With r²SCAN+rVV10, we obtain for Co/Au(111) (single adatom, 3% biaxial compression) a distance to the nearest Au atom (at its lowest site) of 2.52 Å, a height above the clean surface's outermost atom (at its lowest site) of 1.86 Å, a Bader charge (at its lowest site) of 0.52 e, a magnitude of its Hirshfeld spin moment (at its lowest site) of 2.19 μB and an energy in the hcp hollow less that in the fcc hollow of 0.013 eV.